Computed values

crystal	symmetry	system	functional	calculated band gap [eV]	experiment
ordered GaSb₀.₂₅As₀.₇₅	P3m1	-	revPBE	0.00	GaSb0.25As0.75 (alloy, F-43m): band gap 1.08 eV (film, 300 K, photoemission)
ordered Ge₀.₅Si₂.₅N₄	Pm	-1.6% biaxial strain in the (010) plane	GFN1-xTB (tight binding)	4.28	-
MgSiAs₂O₈	Amm2	-1% uniaxial strain along [010]	HSE06@PBE	4.21	-
SiAl₂	P6₂22	-	RPBE	0.00	-
Au₄InSb	F4̄3m	at 8 GPa	HSE06 hybrid DFT	0.00	-
Li2GaAlO4	C2/m	-	HSE06 hybrid DFT	6.64	-
Ta₂S₅	Cmmm	-	DFT-LDA	0.00	-
CaSrSn2O6	Amm2	-	HSE06@PBE	3.22	-